First-principles data

A Zn atom (neighbours O at 1.87, 2.10, 2.21 and 2.30 Å; H at 1.67 Å; nearest metal Zn at 2.62 Å; 1.67 Å from the defect) at interstitial H (charge -1; as H on metal; nearest metals Zn at 1.7 Å, Zn at 1.7 Å, Zn at 2.4 Å, Zn at 2.5 Å and Zn at 3.0 Å) in amorphous InGaZnO$_{4}$ quenched at 270 K/ps was studied in LAK on r2SCAN geometries (remark: such values missed their lab check; a learned potential made the glass; usually not the lowest form at this charge; the sign means little, as η is near 1), where its ⁶⁷Zn quadrupolar coupling constant C_Q equals -36.8 MHz and its η (EFG) equals 0.97.